First-principles data

Q: What does HSE06 give for a Si vacancy with added H near the interface of Si₃N₄ on Si(001) (distance from interface 1 into the Si: 3.8 Å) (remark: one site in one model; one charge is only metastable; the passivant doesn't stay bonded at the defect; includes a wider rearrangement of the stack; its rebonding leaves an atom further out short of a bond; this method missed its lab check)?
A: The transition level above valence band of Si (+3/+2) is -0.32 eV and the transition level above valence band of Si (+2/+1) is -0.28 eV.

Q: What does HSE06 give for an O vacancy near the interface of HfO2/SiO2 on Si(001) (model 2) (0.6 Å into the amorphous SiO2 from interface 3, the second interface of SiO2 with HfO2, at a site bonded to 1 Hf + 1 Si) (remark: one site in one model; one charge is only metastable; this method missed its lab check)?
A: The transition level above valence band of Si (+1/0) is -0.04 eV, the transition level below conduction band of Si (+1/0) is 1.17 eV, the transition level above valence band of amorphous HfO2 (+1/0) is 2.71 eV, the transition level below conduction band of amorphous HfO2 (+1/0) is 2.85 eV, the transition level above valence band of amorphous SiO2 (+1/0) is 3.56 eV and the transition level below conduction band of amorphous SiO2 (+1/0) is 3.92 eV.

Q: What does HSE06 give for interstitial H near the interface of SiO2 on Si(111) (2.0 Å into the amorphous SiO2 from interface 1, bonded to 1 O at charge +1, bonded to 1 Si at charge -1) (remark: one site in one model; its rebonding leaves an atom further out short of a bond; the defect moves or rebonds away from this site; this method missed its lab check)?
A: The transition level above valence band of Si (+1/0) is 0.58 eV, the transition level below conduction band of Si (+1/0) is 0.55 eV, the transition level above valence band of amorphous SiO2 (+1/0) is 4.10 eV and the transition level below conduction band of amorphous SiO2 (+1/0) is 3.37 eV.

Task: estimate the HSE06 result for B replacing one Si atom near the interface of the HfO₂/Si(001) stack after H addition (8.6 Å deep in Si, interface 1, top HfO₂/Si(001) interface) (remark: one site in one model; one charge is only metastable; this method missed its lab check).
Answer: transition level above valence band of Si (0/-1) 1.32 eV